crystal, symmetry, method, remark, excess enthalpy over a mechanical mixture of Pm In3GaN4 and Pm Al3GaN4 [meV atom⁻¹]
AlIn2GaN4, "Pm, no. 6", revPBE, -, 67.47
Al5InGa2N8, "Cm, no. 8", DFT-LDA, doubtful: it includes the strain energy of another functional's geometry, 23.19
Al3In3Ga2N8, "Cm, no. 8", DFT-LDA, doubtful: it includes the strain energy of another functional's geometry, 57.24